First-principles data

compound	symmetry	system	method	remark	lattice thermal conductivity at 300 K with defect scattering from the mass difference only [W m-1 K-1]
4H-SiC	#186	tungsten at the silicon position ($\mathrm{W_{Si}}$), 4H, Si(k) site, charge state +1, 1 unpaired electron, free-carrier scattering neglected, defect concentration 1×10²⁰ cm⁻³, directionally averaged	PBEsol (partly with r2SCAN force constants) + T-matrix and Boltzmann transport	the same calculation in r2SCAN missed its lab check on dopants that give free carriers; leaves out scattering by the defect's spin or reorientation; rough, as its electronic state depends on the k-points; the force constants are rough; sensitive to a small gap between the defect's levels	135